Calculated properties

- the reaction Ni(tmeda)(CH3)Cl* + H* → Ni(tmeda)Cl* + CH4* on Al-terminated NiAl(100), tmeda: tetramethylethylenediamine: rev-vdW-DF2 (remark: this method missed its lab check; a bond is so stretched that an adsorbate may be little more than its pieces) activation energy relative to the separately adsorbed reactants 1.10 eV
- the reaction C2H5* + O* → C2H4* + OH* on Ir(100): rev-vdW-DF2 (remark: this method missed its lab check; a lower path, on which other bonds change too, may exist) activation energy relative to the separately adsorbed reactants 0.70 eV
- Langmuir–Hinshelwood step Ru(CH2CHCHCH2)(CO)3* + O* → Ru(CO)3* + CH2CHCHCH2O* on the (0001) surface of Ru precovered with 10.1 O per nm², A = 1.59 nm²: optB88-vdW//rev-vdW-DF2 (remark: the same calculation in rev-vdW-DF2 missed its lab check on clean surfaces' barriers; a ligand is bound by another atom than usual; the barrier may be too low, as DFT didn't follow the whole path; a lower path may have been missed; only an estimate, as no saddle converged) activation energy relative to the separately adsorbed reactants 2.18 eV
- the reaction Rh(acac)(CO)2* + H* → Rh(CO)2* + Hacac* on Rh(211) precovered with 11.2 H per nm², 1.78 nm² cell, Hacac: acetylacetone (enol), acac: acetylacetonate: r2SCAN+rVV10//rev-vdW-DF2 (remark: the same calculation in rev-vdW-DF2 missed its lab check on clean surfaces' barriers; the barrier may be too low, as DFT didn't follow the whole path; DFT didn't follow the whole path; the slab's lower magnetic state isn't used) activation energy relative to the separately adsorbed reactants 0.57 eV
- surface reaction ZrI2* + H* → ZrI* + HI* on D0₂₃-structured ZrAl3(110) terminated by Al: optB88-vdW//rev-vdW-DF2 (remark: the same calculation in rev-vdW-DF2 missed its lab check; the path's real top is probably higher; only an estimate, as no saddle converged; the top lies below the separated reactants or products) activation energy relative to the separately adsorbed reactants 1.94 eV
- MoO(OH)Br2* + H* → MoOBr2* + H2O* on Mo/Si-terminated tetragonal MoSi2(110): r2SCAN+rVV10//rev-vdW-DF2 (remark: the same calculation in rev-vdW-DF2 missed its lab check; the saddle is only one stage's, and another may be higher; DFT didn't follow the whole path) activation energy relative to the separately adsorbed reactants 1.87 eV
- the reaction NH3* + F* → NH2* + HF* on Mo(321) precovered with 10.8 F per nm², 1.11 nm² cell: r2SCAN+rVV10//rev-vdW-DF2 (remark: the same calculation in rev-vdW-DF2 missed its lab check on clean surfaces' barriers; a lower minimum lies just before the saddle) activation energy relative to the separately adsorbed reactants 0.96 eV
- the reaction iPr-amd* + HCOOH* → HiPr-amd* + HCOO* on Co(0001), HiPr-amd: N,N'-diisopropylacetamidine, iPr-amd: N,N'-diisopropylacetamidinate: rev-vdW-DF2 (remark: this method missed its lab check) activation energy relative to the separately adsorbed reactants 0.40 eV
- conversion of the adsorbates Al(CH3CH(CH2)CH3)3F and IrF5 into the adsorbates Al(CH3CH(CH2)CH3)2F and Ir(CH3CH(CH2)CH3)F5 on IrAl(110) terminated by a mixed Al–Ir layer: RPBE//rev-vdW-DF2 (remark: a bond is so stretched that an adsorbate may be little more than its pieces; the barrier may be far too high, as the path may not begin at the reactant's lowest pose; the path may not begin at the reactant's pose; only an estimate, as no saddle converged) activation energy relative to the separately adsorbed reactants 1.29 eV
- the reaction Hf(MeCp)(NH2)* + H* → Hf(NH2)* + MeCpH* on Hf/N-terminated HfN(100), MeCpH: 1-methylcyclopentadiene: optB88-vdW//rev-vdW-DF2 (remark: the same calculation in rev-vdW-DF2 missed its lab check; only an estimate, as no saddle converged) activation energy relative to the separately adsorbed reactants 3.30 eV
- elementary step AlH(CH3)2(ads) + CuCl(ads) → AlH(CH3)2Cl(ads) + Cu(ads) on η2-CuAl(001) (Al/Cu termination, axes b < c < a): optB88-vdW//rev-vdW-DF2 (remark: the same calculation in rev-vdW-DF2 missed its lab check) activation energy relative to the separately adsorbed reactants 0.51 eV
- elementary step BH3* + Cl* → BH2* + HCl* on W(110): RPBE//rev-vdW-DF2 activation energy relative to the separately adsorbed reactants 2.10 eV
- the reaction ScCp2Cl* + SiCl3* → ScCp2* + SiCl4* on Sc/Si-terminated ScSi(010) (axes c < a < b): optB88-vdW//rev-vdW-DF2 (remark: the same calculation in rev-vdW-DF2 missed its lab check; the path's real top is probably higher; only an estimate, as no saddle converged; a reactant or product has no intact minimum) activation energy relative to the separately adsorbed reactants 1.63 eV
- elementary step AlH3* + NiCl2* → AlH3Cl* + NiCl* on Al-terminated Ni2Al3(10-11): optB88-vdW//rev-vdW-DF2 (remark: the same calculation in rev-vdW-DF2 missed its lab check) activation energy relative to the separately adsorbed reactants 0.52 eV
- elementary step Al(N(CH3)2)2* + Ti(CH3)Cl3* → Al(N(CH3)2)2Cl* + Ti(CH3)Cl2* over Al3Ti(110) with Al termination: r2SCAN+rVV10//rev-vdW-DF2 (remark: the same calculation in rev-vdW-DF2 missed its lab check) activation energy relative to the separately adsorbed reactants 0.71 eV
- step Si2H6* + F* -> SiH3SiH2* + HF* on Si-terminated C54 TiSi2(111) at 15.4 F per nm² precoverage, A = 1.36 nm²: RPBE//rev-vdW-DF2 (remark: the surface itself rearranges; the layer rearranges into a lower form than its reference; it may split as it lands; an adsorbed state may be short-lived; the layer has a lower arrangement that the search missed; may include a further rebuilding of the surface) activation energy relative to the separately adsorbed reactants 2.84 eV